Simulation summary

* La2CaC (No. 164): r²SCAN (remark: metallic, and in good metals electrons carry most of the heat) ratio of bulk to shear moduli (K/G) 3.01, longitudinal wave speed cL 3.30 km/s, transverse wave speed cT 1.58 km/s, mean sound velocity vm 1.78 km/s, Debye characteristic temperature 167 K, minimal lattice thermal conductivity (k_min) 0.36 W/m-K
* PdTiF6 (R-3): r²SCAN ratio of bulk to shear moduli (K/G) 0.95, longitudinal wave speed cL 3.49 km/s, transverse wave speed cT 2.31 km/s, mean sound velocity vm 2.53 km/s, Debye characteristic temperature 316 K, minimal lattice thermal conductivity (k_min) 0.80 W/m-K